Simulation summary

tetragonal Nb3Al2 (100) (P4/mbm, #127), film thickness 17.4 Å; HSE12s; work function: 4.2 eV
trigonal BaRu2O6 (P-31m, #162); TPSS (remark: doubtful: the average over energy may be far from the value at the Fermi level itself, and can even change the other way); density of states within about 0.4 eV of the Fermi level: 0.584 states/eV per atom
Zr3GeO8 (I-42m), Re substituting for Zr (4-fold site), 8.33% Re; HSE (remark: doubtful: two programs disagree under PBEsol); largest spin moment on one atom: 0.566 μB
tetragonal SrRhGeSi2 (I4mm, #107), Cu dopant on a Si site (CuSi), sublattice concentration 1/10; HSE; density of states within about 0.4 eV of the Fermi level: 0.319 states/eV per atom
MgTl2SnTe4 (I-42m), neutral Sn vacancy, 32-atom cell; WC; calculated widest gap near the Fermi level: 0.328 eV; calculated gap between filled and empty levels: 0.328 eV
monoclinic Mg2La3In4 (C2/m, #12); HSE (remark: doubtful: it includes the strain energy of another functional's geometry); formation energy: -0.6 eV/atom
rhombohedral ZnSe (11-20) (R3m, #160), film thickness 8.0 Å; HSEsol; electron affinity: 3.4 eV [experiment: ZnSe (F-43m): electron affinity 4.09 eV (300 K)]
monoclinic TaNbMoP3 (Cm, #8), neutral P vacancy (VP) (next to 3 Mo, 2 Nb and 1 Ta), 36-atom host supercell, chemical potentials taken from the elemental phases; PET-OMat-S (machine-learned potential); formation energy: 3.4 eV
rhombohedral FeNi4 (R-3m, #166), Au dopant on a Ni site (AuNi) (next to 3 Fe and 9 Ni), sublattice concentration 1/28; r2SCAN+rVV10; density of states within about 0.4 eV of the Fermi level: 0.999 states/eV per atom; spin polarisation near the Fermi level: -71.93 %; net spin moment of the cell: 39.49 μB; largest spin moment on one atom: 2.916 μB
orthorhombic TiNbMo5 (100) (Fmm2, #42), film thickness 7.9 Å; HISS (remark: doubtful: it includes the strain energy of another functional's geometry); surface energy: 3.4 J/m2
orthorhombic Cd4ZnS4Te (Imm2, #44); Stillinger-Weber (force field); shear modulus (Hill average): 30.24 GPa; Young's modulus (Hill average): 78.16 GPa; Poisson's ratio (Hill average): 0.292; longitudinal speed of sound in a polycrystal: 4.513 km/s; transverse speed of sound in a polycrystal: 2.444 km/s; elastic Debye temperature: 276.6 K
orthorhombic Al4TiGeO10 (Amm2, #38); MACE-MPA-0+D3(BJ) (machine-learned potential); bulk modulus: 196 GPa
rhombohedral YBiO3 (R3c, #161); r²SCAN; lattice constant a: 6.036 Å; lattice constant c: 14.99 Å; density: 7.285 g/cm³
tetragonal Zr2TaAu2 (I4/mmm, #139); r²SCAN; volume: 19 Å³/atom
tetragonal WCo2Al (110) (P4/mmm, #123), film thickness 5.7 Å; r²SCAN; density of states within about 0.2 eV of the Fermi level: 0.858 states/eV per atom
stannite Cu2ZnSnS4; sX-LDA; calculated widest gap near the Fermi level: 1.241 eV; calculated gap between filled and empty levels: 1.241 eV